Calculations on γ-O3W with r2SCAN+U yield an integrated intensity of the strongest infrared band of 1947 km/mol per formula unit, a summed intensity of all IR-active modes per unit volume of 174.54 km/mol per Å³, a fraction of the total IR intensity in the strongest line of 21 % and a highest Γ-point phonon frequency without LO–TO splitting of 1075 1/cm.